Be4TeS3 (space group No. 121)
functional: r²SCAN+rVV10
density: 3.34 g/cm³
energy above competing phases: 72 meV/atom
cohesive energy: 4.38 eV/atom

Ga2GeO5 (space group No. 44)
functional: DFT-r2SCAN
density: 5.68 g/cm³
energy above competing phases: 39 meV/atom
cohesive energy: 4.88 eV/atom
expt.: Ga2GeO5 (Pnnm): density = 4.98 g/cm³

LiMnAu (space group No. 129)
functional: DFT-r2SCAN
density: 9.22 g/cm³
energy above competing phases: 70 meV/atom
cohesive energy: 3.08 eV/atom
states at Fermi level: 0.42 per eV per atom

Zr2NbVZn (space group No. 107)
functional: DFT-PBEsol
density: 7.35 g/cm³
energy above competing phases: 63 meV/atom
states at Fermi level: 0.95 per eV per atom

Tl2Ba2Mg11Sb2F34 (space group No. 2)
functional: DFT-r2SCAN
density: 4.54 g/cm³
energy above competing phases: 36 meV/atom
cohesive energy: 4.71 eV/atom

defect chalcopyrite CdAl2S4 (space group No. 82)
functional: DFT-r2SCAN
density: 3.07 g/cm³
energy above competing phases: -41 meV/atom
cohesive energy: 4.03 eV/atom
expt.: density = 3.062 g/cm³ (tetragonal, calculated from X-ray lattice parameters)

Zr6InSb (space group Pm-3)
functional: DFT-r2SCAN
density: 7.28 g/cm³
energy above competing phases: 58 meV/atom
cohesive energy: 5.27 eV/atom
states at Fermi level: 0.94 per eV per atom

CaCo2O4 (space group No. 59)
functional: r²SCAN+U
density: 4.93 g/cm³
energy above competing phases: -36 meV/atom

K4BaCu2O4 (space group No. 92), NM calculation
functional: r²SCAN+U
density: 3.42 g/cm³

SrCaTe2 (space group No. 166)
functional: DFT-r2SCAN
density: 4.54 g/cm³
energy above competing phases: 7 meV/atom
cohesive energy: 4.08 eV/atom

BeF2 (space group Cmc21)
functional: r²SCAN+rVV10
density: 2.57 g/cm³
cohesive energy: 5.37 eV/atom
expt.: BeF2 (amorphous, glass): density = 1.982 g/cm³; BeF2 (phase not stated): cohesive energy = 1502 kJ/mol (atomization energy of the solid, per formula unit)

BiCuTe2 (space group No. 164)
functional: DFT-HSE06
density: 7.35 g/cm³
energy above competing phases: 46 meV/atom

SrMg3Ag2 (space group No. 191)
functional: DFT-r2SCAN
density: 4.30 g/cm³
energy above competing phases: 19 meV/atom
cohesive energy: 2.30 eV/atom
states at Fermi level: 0.48 per eV per atom

MgCdInAsSe2 (space group No. 156)
functional: DFT-r2SCAN
density: 4.80 g/cm³
cohesive energy: 3.04 eV/atom

SnH2F2 (space group No. 229)
functional: r²SCAN+rVV10
density: 2.58 g/cm³
energy above competing phases: 196 meV/atom
cohesive energy: 3.24 eV/atom

Ge5P12Se5 (space group P21/m)
functional: r²SCAN+rVV10
density: 3.57 g/cm³
energy above competing phases: 80 meV/atom
cohesive energy: 3.51 eV/atom

CdGaAsS (space group No. 29)
functional: r²SCAN+rVV10
density: 5.08 g/cm³
energy above competing phases: 19 meV/atom
cohesive energy: 3.22 eV/atom

CaPrSiBr (space group No. 160)
functional: r²SCAN+rVV10
density: 4.07 g/cm³
energy above competing phases: 117 meV/atom

Pd3PtI4Br4 (space group No. 4)
functional: DFT-r2SCAN
density: 5.77 g/cm³
energy above competing phases: 20 meV/atom
cohesive energy: 2.69 eV/atom

Ca7Pb6La2Ge6Si3O34 (space group No. 6)
functional: DFT-r2SCAN
density: 5.42 g/cm³
energy above competing phases: 12 meV/atom
cohesive energy: 5.48 eV/atom

BeAlB (space group No. 216)
functional: DFT-r2SCAN
density: 2.56 g/cm³
energy above competing phases: -31 meV/atom
cohesive energy: 4.61 eV/atom

HfTi3NbN5 (space group R3m)
functional: DFT-r2SCAN
density: 7.91 g/cm³
energy above competing phases: 66 meV/atom
cohesive energy: 6.83 eV/atom
states at Fermi level: 0.40 per eV per atom

OsTc7N4 (space group No. 194)
functional: DFT-r2SCAN
density: 11.61 g/cm³
energy above competing phases: 23 meV/atom
cohesive energy: 6.09 eV/atom
states at Fermi level: 0.47 per eV per atom

Cu2ZnTiTe4 (space group No. 111)
functional: DFT-r2SCAN
density: 5.71 g/cm³
energy above competing phases: -6 meV/atom
cohesive energy: 3.39 eV/atom

12H-SiAlON (Al5SiO2N5) (space group No. 186)
functional: DFT-r2SCAN
density: 3.49 g/cm³
energy above competing phases: 121 meV/atom
cohesive energy: 5.90 eV/atom
expt.: Al5SiO2N5 (12H): density = 3.37 g/cm³ (calculated from lattice parameters)

Mn2PdRhTe2 (space group No. 115)
functional: DFT-r2SCAN
density: 7.91 g/cm³
energy above competing phases: 60 meV/atom
cohesive energy: 3.89 eV/atom
states at Fermi level: 0.23 per eV per atom

BaHf(BO3)2 (space group No. 148)
functional: DFT-r2SCAN
density: 5.53 g/cm³
energy above competing phases: -34 meV/atom
cohesive energy: 6.99 eV/atom

Fe7Ge (space group Im-3m)
functional: DFT-r2SCAN
density: 8.09 g/cm³
energy above competing phases: -6 meV/atom
states at Fermi level: 0.44 per eV per atom

NdRhSe3 (space group No. 63)
functional: DFT-r2SCAN
density: 7.49 g/cm³
energy above competing phases: 36 meV/atom
states at Fermi level: 0.02 per eV per atom

RbSbS2 (space group Cc)
functional: r²SCAN+rVV10
density: 3.48 g/cm³
energy above competing phases: 45 meV/atom
cohesive energy: 3.27 eV/atom

Sn2NbSe2 (space group P63/mmc)
functional: rev-vdW-DF2
density: 6.64 g/cm³
energy above competing phases: 36 meV/atom
states at Fermi level: 0.48 per eV per atom

FePtP6 (space group Pn-3)
functional: DFT-r2SCAN
density: 5.89 g/cm³
energy above competing phases: -7 meV/atom
cohesive energy: 4.36 eV/atom